Calculated properties

single NbOBr2 sheet adopting the NbOI2 crystal structure, at +2% biaxial strain, relaxed from a polar start / r2SCAN+rVV10 (remark: this method missed its lab check) / polar displacement of the metals along the metal-oxygen chain axis 0.178 Å